We ran r2SCAN with a full core hole on an O atom (neighbours Ga at 1.85 Å (which has 4 O), Zn at 2.04 Å (4 O), In at 2.07 Å (5 O); 1.38 Å from the defect) at an O vacancy (charge +2; the missing O was bonded to 2 In and 1 Ga; nearest metals Ga at 2.0 Å, In at 2.4 Å, In at 2.4 Å, Zn at 3.1 Å and Ga at 3.3 Å) in amorphous mixed oxide of indium, gallium and zinc in the atomic proportions 2:1:2 (1 eV broadening, energy scale calibrated to ZnO's measured peak) (remark: such values missed their lab check; a learned potential made the glass) and found that its oxygen K-edge XAS onset (0.25 Mb cross-section threshold) is 531.65 eV, its O K-edge absorption centroid position in the 528–548 eV window is 538.55 eV, its photon energy of the 1st of 3 absorption maxima at the oxygen K edge is 534.2 eV, its energy of the 2nd of 3 peaks in the O K-edge XANES is 537.2 eV and its oxygen K-edge NEXAFS peak position (3rd peak out of 3) is 542.4 eV.

We ran DFT-r2SCAN on an O atom (bonded to 1 Ga and 2 Zn at 1.84 to 1.96 Å) (the higher in coupling of 2 such) in amorphous Ga-Zn-O with Ga:Zn = 1:1 (defect-free, quenched sample 5) (remark: such values missed their lab check; a learned potential made the glass) and found that its C_Q (e²qQ/h) of ¹⁷O is 5.92 MHz and its asymmetry parameter of the nuclear quadrupole interaction is 0.27.

We ran r2SCAN+rVV10 on the Ru(0001)/w-AlN(0001)/Ru(0001) junction in short circuit (8 cation planes thick, hcp Ru strained to fit the film, abrupt single-domain model, with 1 N added for each outermost cation at its top interface, polarized away from the top interface, planes counted from the interface that the polarization points away from) (remark: not checked against measurements) and found that its cation–anion polar displacement along the film normal in cation plane 1 is 0.51 Å, its cation–anion polar displacement along the film normal in cation plane 2 is 0.57 Å, its cation–anion polar displacement along the film normal in cation plane 3 is 0.58 Å, its cation–anion polar displacement along the film normal in cation plane 4 is 0.58 Å, its cation–anion polar displacement along the film normal in cation plane 5 is 0.58 Å and its cation–anion polar displacement along the film normal in cation plane 6 is 0.59 Å.

When SiH3SiHSiH3 adsorbed on the Si/Ti-terminated Ti5Si3(0001) surface is calculated with rev-vdW-DF2 (remark: this method missed its lab check; the program warned about an electronic state), the formation energy referenced to gas-phase SiH4 and H2 is -2.82 eV.

When an O atom (bonded to 1 H at 0.97 Å and 2 Si at 1.71 to 1.76 Å; bonded to the added H; 2.4 Å into the amorphous SiO2 from the interface) at interstitial H (charge +1; 3.3 Å into the amorphous SiO2 from the interface) in a stack of m-HfO2(001)/a-SiO2 heterostructure is calculated with HSE06 ΔSCF (remark: atoms' shifts narrowly missed their lab check; one small model of the interface; includes this model's interface dipole), the ΔEB(O 1s) relative to the average inside defect-free monoclinic HfO2 is 5.56 eV.

When GaP:Si (F-43m, [Si] = 1.5×10²¹ cm⁻³, 6.25% of the Ga sublattice) (periodic array of neutral dopants, at the undoped r2SCAN lattice, no spin-orbit coupling) is calculated with TASK on r2SCAN geometries (remark: not checked against measurements), the ratio of doped to pristine band group velocity at the Fermi level, with supercell folding corrected for is 0.99, the band-unfolding weight on the Fermi surface is 88 %, the site-projected band weight on Si (Fermi surface) is 6.3 % and the projection of the pristine host band onto the atom the dopant replaces, at the Fermi surface is 3.7 %.

We ran ωB97X-D3(BJ) on the gas-phase protolysis Pt(CH3)CpCl2 + HCl → PtCpCl3 + CH4 and found that its reacting Pt-C bond length in reactant 1 is 2.05 Å, its Pt-C Mayer BO (reacting bond, reactant 1) is 0.89, its q_Hirshfeld(Pt) in the first reactant is 0.51 e, its length of the reacting H–Cl bond in the second reactant is 1.28 Å and its Mayer bond order in reactant 2 of the H–Cl bond involved in the reaction is 0.99.

We ran DFT-HSE06 on a substitutional Rh impurity at the Al site in alpha-Al2O3 [R-3c, No. 167] (charge +2, spin 1, about C1 symmetry, nucleus: Al with 6 O at 1.81 to 2.03 Å, 2.88 Å from the atom with the most spin) and found that its ²⁷Al CQ is -3.24 MHz, its nuclear quadrupole coupling asymmetry η is 0.22, its Voronoi spin population of the atom is 0.003 electrons, its integrated s spin density inside the atomic PAW sphere is 0.001 electrons and its site-projected net spin of p character (PAW sphere) is 0.002 electrons.

We ran PBEsol + Kubo-Greenwood on a random distribution of Sb on the Ir sublattice of Ir [Fm-3m, No. 225] (12.0 per 100 lattice sites, atoms at rest, averaged over directions) and found that its electrical resistivity in the T → 0 limit is 57.7 μΩ-cm and its specific residual resistivity of the defects ρ0/c is 4.8 μΩ cm per % of sites.

When Na/β-Mo2N(001) (single adatom, clean surface) is calculated with r2SCAN+rVV10 (remark: this method missed its lab check on metal adatoms; the slab's magnetism may be an artefact), the atomic adsorption energy with respect to the isolated atom (negative means binding) is -1.633 eV.

When one H2O molecule in a-Nb2O5 (at one cell's lowest site, centred 2.54 Å from the nearest atom of the undisturbed glass, closest contact H to O 1.55 Å) is calculated with r2SCAN+rVV10 (remark: not checked against measurements; a learned potential made the glass; for the intact gas, which may also react with the glass), the incorporation energy relative to the isolated gas species (negative if bound) is -1.51 eV and the zero-point energy correction to the solution energy is 0.10 eV.

When an N dangling bond (backed by two Si) near the interface of nitrided SiO2 on Si(110) (0.3 Å into the amorphous SiO2 from interface 2, total charge 0, reaction: N-H + H′2 → N-H′ + HH′) is calculated with DFT-HSE06 (remark: one path at one site in one model; this method missed its lab check), the reactant-state energy measured from the neutral passivated site and a gas-phase H2 molecule at infinite separation is 0.35 eV, the transition-state energy ETS referenced to the isolated neutral passivated dangling bond and H2(g) is 3.56 eV and the ΔE of the final state (reference: passivated site alone at q = 0 and free H2) is 0.35 eV.

When the reaction Zr(CF3COO)3* + F* + CF3COOH(g) → Zr(CF3COO)4* + HF(g) at a top Zr atom (originally bonded to 6 F; already out on the surface, 6.4 Å from its lattice site) on fluorinated monoclinic ZrO2(-111), with 18.0 F per nm² (in a rebuilt form of the surface, 1.33 nm² cell) is calculated with HSE06-D3(BJ)//r2SCAN+rVV10 (remark: not checked against measurements; crowded by its periodic images; includes a rearrangement of the surface; the surface has many rebuilt forms, and lower ones may exist; the surface is metastable, as it has a lower form), the ΔE_uptake of the ligand is -0.33 eV.

We ran ωB97X-D3(BJ) on the gas-phase protonolysis TS for Al(CH3O)2(CH3) + CH3OH → Al(CH3O)3 + CH4 (singlet path) and found that its r_H–C (forming bond) is 1.47 Å and its forming-bond H-C Mayer BO is 0.39.

We ran rev-vdW-DF2 on Mo(100) with N at the transition state for inward diffusion (the most weakly bound atom of an adsorbed layer of 10.1 N atoms/nm² (8 per cell), with the others left on the surface, between its most stable site up to 2.15 Å deep and that 2.15 to 4.3 Å deep) and found that its Δr_max of the host atoms (due to all N in the cell) is 0.86 Å and its host deformation energy E_def (per cell, all N atoms combined) is 4.38 eV.

When HCOOH* dissociating to HCOO* + H* on Ru(0001) at 3.1 Me-amd/nm² (1.59 nm² cell, Me-amd: N,N'-dimethylacetamidinate) is calculated with RPBE//rev-vdW-DF2 (remark: any barrier to entering the layer is left out), the ETS − E(gas-phase reactant) is 1.08 eV.

When the etch step OH(g) → OH (on the site's own Si and its neighbour Si), with the surface's Si-Si parted (the first reaction of OH• near the Si-Si back bond of (*Si)(*SiH)2Si(OH)) on Si(110) with every top Si atom bearing a single H (1.25 nm² cell) is calculated with transition-state theory on HSE06-D3(BJ)//r2SCAN+rVV10 (remark: this method missed its lab check on barriers; a barrierless path may exist; a lower path may exist; another bond may react more easily; semilocal DFT tends to lower or remove radicals' barriers), the log10 of the rate constant in reciprocal seconds for surmounting the barrier from the start of the path, at 25 °C is 10.3, the log10 of the rate constant in reciprocal seconds for surmounting the barrier from the start of the path, at 250 °C is 11.3 and the log10 of the rate constant in reciprocal seconds for surmounting the barrier from the start of the path, at 600 °C is 11.8.

When a Zn atom (bonded to 5 O at 1.99 to 2.14 Å) in amorphous mixed oxide of indium, gallium and zinc in the atomic proportions 1:2:1 (defect-free, quenched sample 5) is calculated with DFT-r2SCAN (remark: such values missed their lab check; a learned potential made the glass), the ⁶⁷Zn quadrupole coupling constant (C_Q) is 18.7 MHz and the asymmetry parameter of the nuclear quadrupole interaction is 0.43.

When the gas-phase abstraction Co(Me-amd)2 + H → Co(CH3NC(CH3)NCH2)(Me-amd) + H2 (Me-amd: N,N'-dimethylacetamidinate) is calculated with transition-state theory with Eckart tunneling on PW6B95-D3(BJ)//ωB97X-D3(BJ) (remark: not checked against measurements; spin-contaminated; part of the path wasn't followed, so the barrier may be higher; overstated, as the saddle lies below the reactants), the log10(k∞/cm³ molecule⁻¹ s⁻¹) at 100 °C is -9.2, the log10(k∞/cm³ molecule⁻¹ s⁻¹) at 200 °C is -9.6, the log10(k∞/cm³ molecule⁻¹ s⁻¹) at 300 °C is -9.9 and the log10(k∞/cm³ molecule⁻¹ s⁻¹) at 400 °C is -10.2.

We ran r2SCAN+rVV10 on the reaction O-InMe(dmp)* + H2O → O-In(OH)(dmp)* + CH4 (co-reactant's ligand exchange; following O-H* + InMe2(dmp) → O-InMe(dmp)* + CH4; the grafted In is bonded to one O of the surface; dmp = 3-dimethylaminopropyl) on (101) face of α-cristobalite (SiO2) bearing 4.9 single silanols (≡Si–OH) per square nanometre (1.63 nm² cell) and found that its slab HOMO energy vs. vacuum before reaction is -5.78 eV, its position of the initial slab's lowest empty electronic state relative to E_vac is -1.01 eV and its outward dipole moment of the cell at the transition state relative to the unreacted surface is 0.21 e Å.

When a single O vacancy in the near-interface region of an amorphous SiO2/(-201)-oriented β-Ga2O3 structure (5.1 Å into the amorphous SiO2 from interface 1, total charge 0, reaction: Si-Si + H2O → Si-OH + H-Si) is calculated with r2SCAN+rVV10 (remark: one path at one site in one model; an end point may not be fully relaxed; not checked against measurements), the activation barrier in the forward direction is 1.25 eV.

We ran TASK on V_Ge near the interface of SiO2 on strain-relaxed Si0.25Ge0.75(001) (6.1 Å into the Si0.25Ge0.75 from interface 2, at a site bonded to 3 Ge + 1 Si) (remark: one site in one model; the same calculation in HSE06 missed its lab check) and found that its Et − Ev (0/-1), Si0.25Ge0.75 is 0.10 eV.

When V_O in amorphous In-Zn-O (In:Zn = 1:2 at. ratio) (Fermi level at the conduction band minimum, against ½O2) is calculated with DFT-HSE06 (remark: a learned potential made the glass; not checked against measurements), the inter-sample standard deviation of the defect formation energy at its most stable site, charge +2 is 0.24 eV.

We ran DFT-HSE06 on O_i near the SiO2/4H-SiC interface on the polar c-plane faces (0.7 Å into the amorphous SiO2 from interface 1, the Si face, (0001), of 4H-SiC against SiO2, bonded to 1 C + 1 Si at charge +2, bonded to 1 Si at charge -2) (remark: one site in one model; a metastable level; this method missed its lab check) and found that its (+1/0) charge transition level above the a-SiO2 VBM is 2.66 eV and its CTL (+1/0) depth below the a-SiO2 CBM is 4.81 eV.